First-principles data

Formula	Space group	Method	Bulk modulus B [GPa]
cubic Cu3GaN	Pm-3m	DFT-PBEsol	142